| compound | space group | theory | result | measured |
|---|---|---|---|---|
| AlBi₃Mo₂O₁₂ | C2/c | r2SCAN shifted to the HSE06 gap | refractive index n along [010] at λ = 589 nm 2.30; index of refraction at 589 nm for light polarized 24° from the c-axis 2.37; refractive index at 589 nm in a direction 42° from the a axis 2.40 | - |
| GaMnSe₄Tl₂ | I4̄ | r2SCAN+rVV10 shifted to the HSE06 gap | RI at 589 nm (polarization ⊥ c) 3.08; n (E ∥ c, λ = 589 nm) 2.84 | - |
| CaGeO₅Zr | P1̄ | r2SCAN shifted to the HSE06 gap | refractive index at 589 nm in a direction 48° from the a axis 1.84; index of refraction at 40° to the b-axis for a wavelength of 589 nm 1.87; index of refraction at 589 nm for light polarized 19° from the c-axis 1.92 | - |
| RbNpI2Br6 | P-1 | r2SCAN+rVV10 shifted to the HSE06 gap | index of refraction at 589 nm for light polarized 32° from the c-axis 1.86; index of refraction at 54° to the b-axis for a wavelength of 589 nm 2.26; refractive index at 589 nm in a direction 37° from the a axis 3.22 | - |
| IKO₈V₂ | C2/m | r2SCAN shifted to the HSE06 gap | refractive index at 589 nm in a direction 39° from the a axis 2.21; index of refraction at 589 nm for light polarized 36° from the c-axis 2.33; refractive index n along [010] at λ = 589 nm 2.42 | - |
| Tutton salt Cs₂Mn(SO₄)₂·6H₂O | - | r2SCAN+U shifted to the HSE06 gap | refractive index at 589 nm in a direction 31° from the a axis 1.52; refractive index n along [010] at λ = 589 nm 1.53; index of refraction at 589 nm for light polarized 14° from the c-axis 1.53 | refractive index 1.4946 (Tutton's salt, at 589 nm, least principal value) |
| Rb2HfSi3O9 | P63/m | r2SCAN shifted to the HSE06 gap | RI at 589 nm (polarization ⊥ c) 1.64; n (E ∥ c, λ = 589 nm) 1.66 | - |
| Cl₆HfMn | R3̄ | r2SCAN+U+rVV10 shifted to the HSE06 gap | RI at 589 nm (polarization ⊥ c) 1.99; n (E ∥ c, λ = 589 nm) 2.01 | - |
| Ba₂Cs₃NpO₆ | C2/m | r2SCAN shifted to the HSE06 gap | index of refraction at 589 nm almost perpendicular to the ab-plane 1.90; refractive index at 589 nm in a direction 9° from the a axis 1.93; refractive index n along [010] at λ = 589 nm 1.94 | - |
| C₁₆H₁₂N₂O₈Zn | Fdd2 | r2SCAN+rVV10 shifted to the HSE06 gap | a-axis refractive index at 589 nm 1.53; refractive index n along [010] at λ = 589 nm 1.91; n (E ∥ c, λ = 589 nm) 1.89 | - |
| C₁₂H₁₆Br₂MnN₈ | C2/c | r2SCAN+rVV10 shifted to the HSE06 gap | refractive index at 589 nm in a direction 59° from the a axis 1.67; refractive index n along [010] at λ = 589 nm 1.73; index of refraction at 589 nm for light polarized 29° from the c-axis 1.76 | - |
| GdCrON | Pca21 | r2SCAN shifted to the HSE06 gap | a-axis refractive index at 589 nm 3.85; refractive index n along [010] at λ = 589 nm 4.15; n (E ∥ c, λ = 589 nm) 4.97 | - |
| BF₆InSn | C2 | r2SCAN+rVV10 shifted to the HSE06 gap | refractive index (589 nm, nearly ⊥ bc plane) 1.63; refractive index n along [010] at λ = 589 nm 1.68; index of refraction at 589 nm for light polarized 7° from the c-axis 1.71 | - |
| C₂NaO₆Ru | R3̄ | r2SCAN shifted to the HSE06 gap | RI at 589 nm (polarization ⊥ c) 2.15; n (E ∥ c, λ = 589 nm) 1.69 | - |
| Rb2TeSe2 | Cmc21 | r2SCAN+rVV10 shifted to the HSE06 gap | a-axis refractive index at 589 nm 3.94; refractive index n along [010] at λ = 589 nm 2.24; n (E ∥ c, λ = 589 nm) 3.02 | - |
| Y2Pd2O5 | P42/m | r2SCAN shifted to the HSE06 gap | RI at 589 nm (polarization ⊥ c) 2.44; n (E ∥ c, λ = 589 nm) 2.69 | - |